First-principles data

Compound & Symmetry & Functional & Remark & Result \\
\hline
orthorhombic Ti$_{3}$Ru intermetallic & Immm, no. 71 & r2SCAN meta-GGA & - & states at the Fermi level 1.02 per eV per atom \\
ScMn3Ni8 & P3m1 & r2SCAN meta-GGA & - & formation energy -0.26 eV/atom \\
Sr2NiZrO6 & Fm-3m & r2SCAN+U & - & volume 12.1 Å³/atom \\
triclinic bismuth copper iridium oxide (Bi$_{2}$CuIrO$_{6}$) & P$\bar{1}$, no. 2 & r2SCAN+U & - & nearest neighbours (Cu–O) 1.97 Å; nearest neighbours (Ir–O) 1.97 Å; nearest neighbours (Bi–O) 2.30 Å \\
monoclinic Y$_{6}$SbTe$_{3}$S$_{2}$ & C2/m, no. 12 & r2SCAN+rVV10 & - & states at the Fermi level per eV per atom of its element (Y 4d) 0.68; states at the Fermi level per eV per atom of its element (Sb 5s) 0.006; states at the Fermi level per eV per atom of its element (Sb 5p) 0.091; states at the Fermi level per eV per atom of its element (Te 5s) 0.004; states at the Fermi level per eV per atom of its element (Te 5p) 0.073; states at the Fermi level per eV per atom of its element (S 3p) 0.031 \\
Co1 Mo1 O6 Sr2 & C2/m & r2SCAN+U & - & electron mass (along b) 1.8 m_e; electron mass (at 10° from [10−1]) 2.7 m_e; electron mass (at 25° from [101]) 3.5 m_e \\
triclinic KLi$_{3}$GeO$_{4}$ & P$\bar{1}$, no. 2 & r2SCAN meta-GGA & - & elastic constant (C11) 113 GPa; elastic constant (C12) 42.1 GPa; elastic constant (C13) 43.0 GPa; elastic constant (C22) 124 GPa; elastic constant (C23) 37.9 GPa; elastic constant (C33) 140 GPa \\
triclinic C$_{14}$H$_{14}$Cl$_{2}$HgN$_{2}$O & P$\bar{1}$, no. 2 & r2SCAN+rVV10 & - & electron effective mass 8.90 m_e \\
tetragonal ordered HgTe$_{0.5}$Se$_{0.25}$S$_{0.25}$ & I$\bar{4}$2m, no. 121 & r2SCAN+rVV10 & - & density 7.85 g/cm³ \\
monoclinic Ca$_{2}$GaGeN & P2$_{1}$/m, no. 11 & r2SCAN meta-GGA & - & electron mass (along b) 0.46 m_e; electron mass (at 4° from [101]) 0.55 m_e; electron mass (at 8° from [10−1]) 2.2 m_e \\
B1 Co4 Pr1 & P6/mmm & r2SCAN meta-GGA & metallic, and in good metals electrons carry most of the heat & electronic thermal conductivity by Wiedemann Franz at 300 K (PBEsol) 20 W/(m K); bulk over shear modulus 2.18; longitudinal sound speed 5.44 km/s; transverse sound speed 2.90 km/s; mean sound speed 3.24 km/s; Debye temperature 411 K; minimum lattice thermal conductivity 1.1 W/(m K) \\
orthorhombic lanthanum nickel germanide (La$_{2}$Ni$_{9}$Ge) & Cmmm, no. 65 & r2SCAN meta-GGA & - & nearest neighbours (Ni–Ni) 2.43 Å; nearest neighbours (Ni–Ge) 2.46 Å; nearest neighbours (La–Ni) 2.83 Å \\
cubic Sr$_{2}$NiCmO$_{6}$ & Fm$\bar{3}$m, no. 225 & r2SCAN+U & - & highest NQR line (O) 1.79 MHz \\
cubic ScFe$_{4}$Zn intermetallic & F$\bar{4}$3m, no. 216 & r2SCAN meta-GGA & - & colour CIELAB (L*) 79; colour CIELAB (a*) -1; colour CIELAB (b*) 4; colour CIELAB (C*) 4 \\
Mg3ZrIr4 & Im-3m & r2SCAN meta-GGA & - & electrons per atom (filled shells, Zr 4d) 3.1; band centre from the Fermi level (filled shells, Zr 4d) -3.30 eV; electrons per atom (filled shells, Ir 5d) 8.4; band centre from the Fermi level (filled shells, Ir 5d) -2.40 eV \\
triclinic Ra$_{2}$B$_{2}$O$_{5}$ & P$\bar{1}$, no. 2 & r2SCAN meta-GGA & - & mean Bader charge (Ra) 1.67 e; mean Bader charge (B) 2.39 e; mean Bader charge (O) -1.63 e \\